Calculated properties

We ran r2SCAN on a (010)-oriented Si2GeN4 surface [P2_1/m] (4.4 Å thick film) and found that its theoretical bandgap is 0.93 eV.
When CsKNa2TeSe [Pm] is calculated with B1WC, the theoretical bandgap is 2.73 eV.
We ran HSE06 on CaPd4In2 [I4/mcm] and found that its theoretical bandgap is 0.00 eV.
We ran LDA on a (110)-oriented Mg2Nb2O7 surface [C2/m] (10.4 Å thick film) and found that its theoretical bandgap is 3.00 eV.